Computed values

At the GGA-PBEsol level, a (110)-oriented Ca₂Ti₂SnO₈ surface (C2/m) (slab thickness = 5.3 Å) shows an electron affinity of 3.78 eV. At the HSE level, the (110) surface of Ba2HoTaO6 (Fm-3m) (5.9 Å film) shows an electron affinity of 2.48 eV. At the PBEsol+D3(BJ) level, a (001)-oriented KTlCl₄ surface (I4₁/a) (slab thickness = 11.3 Å) shows an electron affinity of 4.96 eV. According to HISS, a (010)-oriented NaTmS₂O₈ surface (P2₁/m) (slab thickness = 3.4 Å) has an electron affinity of 4.28 eV.